DFT results

GaAs [F-43m], Ge on As's site at the As core of the Lomer edge dislocation, Burgers vector 1/2⟨110⟩, line along ⟨110⟩, glide plane (001), core structure: 5/7 ring, one defect per 16.0 Å of line by r²SCAN (remark: the crystal between the cell's cores is strongly sheared) -> distance from Ge to its nearest atom (in the bulk, charge -1) 2.40 Å, Löwdin charge of Ge (in the bulk, charge -1) -0.16 e